DFT results

PbMg₂O₄ (space group P4₁22), temperature: 300, mass of: Pb, mass: 72.6; Boltzmann equation in PET-MAD, on a structure that the potential relaxed and DFT didn't, with Pb's mass set to 72.6; wave-like tunneling fraction of κ_L at 300 K from the Boltzmann transport equation with a machine learning potential and one element's atomic mass altered 4.03 %; MLP-BTE ratio of four-phonon to total scattering for heat-conducting modes at T = 300 K, with the mass of one atomic species altered 2.4 %; κ-weighted median phonon MFP at 300 K with mass substitution on one element (Boltzmann transport, ML force field) 108.2 nm; phonon BTE thermal conductivity in the a direction at 300 K from an ML potential with a modified mass for one atomic species 13.45 W m⁻¹ K⁻¹; lattice thermal conductivity along the b axis at 300 K from the Boltzmann transport equation using a machine-learning potential with the atomic mass of one element changed 13.45 W m⁻¹ K⁻¹; lattice thermal conductivity along the c axis at 300 K (BTE, machine-learning potential) with the atomic mass of one element changed 14.38 W m⁻¹ K⁻¹
HfSnO₄ (space group P2/m), temperature: 300, mass of: Hf, mass: 118.7; Boltzmann equation in PET-MAD, on a structure that the potential relaxed and DFT didn't, with Hf's mass set to 118.7; wave-like tunneling fraction of κ_L at 300 K from the Boltzmann transport equation with a machine learning potential and one element's atomic mass altered 2.72 %; MLP-BTE ratio of four-phonon to total scattering for heat-conducting modes at T = 300 K, with the mass of one atomic species altered 4.3 %; κ-weighted median phonon MFP at 300 K with mass substitution on one element (Boltzmann transport, ML force field) 56.1 nm; phonon BTE thermal conductivity in the a direction at 300 K from an ML potential with a modified mass for one atomic species 20.48 W m⁻¹ K⁻¹; lattice thermal conductivity along the b axis at 300 K from the Boltzmann transport equation using a machine-learning potential with the atomic mass of one element changed 29.71 W m⁻¹ K⁻¹; lattice thermal conductivity along the c axis at 300 K (BTE, machine-learning potential) with the atomic mass of one element changed 22.80 W m⁻¹ K⁻¹